DFT results

According to HSE12s, CoRuY2(110) (space group No. 225) (7.1-Å-thick slab) (remark: doubtful) has an E_vac − E_F of 3.46 eV.
At the LDA level, ZnNiHfMg(110) (space group No. 216) (8.9-Å-thick slab) shows an E_vac − E_F of 4.23 eV.
At the PBEsol level, ZrSc2O(11-20) (space group No. 194) (7.9-Å-thick slab) shows an E_vac − E_F of 3.18 eV.
According to r2SCAN, InSrP(100) (space group No. 129) (6.4-Å-thick slab) has an E_vac − E_F of 3.69 eV.
According to r2SCAN, the (110) surface of Ca2Ru3O8 (space group C2/m) (9.9 Å film) has an E_vac − E_F of 4.41 eV.
At the r2SCAN level, the (100) surface of Mg2ScSn3 (space group Cmmm) (6.7 Å film) shows an E_vac − E_F of 4.06 eV.
At the PBEsol level, a (10-10) film of In2MgAs2 (roughly 10 angstroms thick, using the ordered phase's crystallographic axes) shows an E_vac − E_F of 4.81 eV.
At the TASK level, ScY4S4(101) (space group No. 87) (9.1-Å-thick slab) shows an E_vac − E_F of 2.20 eV.